Calculated properties

Within r²SCAN, PbTiP₂O₈ [No. 12] (on the lattice of CaTiP2O8) is found to have a mean distance to the nearest neighbour of 1.636 Å and a mean distance from the Pb site to its 6 nearest neighbours of 2.534 Å.
MnFeCo₃PtNi₂ [No. 10] (+2.4% biaxial strain in the (001) plane) was studied in GGA-PBEsol, where its longest distance from Fe to its first shell of neighbours equals 2.593 Å and its strain normal to the (001) plane equals -1.463 %.
Ba₄ZrAgO₈ [No. 65] was studied in r²SCAN, where its density equals 6.282 g/cm³, its mean distance to the nearest neighbour equals 2.230 Å, its lattice constant a equals 5.922 Å, its lattice constant b equals 13.26 Å, its lattice constant c equals 5.902 Å and its mean distance from the Zr site to its 6 nearest neighbours equals 2.083 Å.
Tl₂PdO₂ [No. 71] was studied in PBEsol+DMFT, where its largest lasting moment of a d shell in the paramagnet equals 0.025 μB and its largest instantaneous moment of a d shell equals 0.889 μB.